Calculated properties

At the optB88-vdW//rev-vdW-DF2 level, H₂O* + F* -> HF* + OH* on Mo (110) (remark: not checked against measurements) shows a reaction energy with each species adsorbed separately of 0.28 eV.
According to rev-vdW-DF2, the reaction Ru(CH2CHCH2)2(cod)* → Ru(CH2CHCH2)(CH2CCH2)(cod)* + H* on Ru(0001) (cod: 1,5-cyclooctadiene) (remark: this method puts whole depositions too far uphill; a bond is so stretched that an adsorbate may be little more than its pieces) has a reaction energy with each species adsorbed separately of -2.12 eV.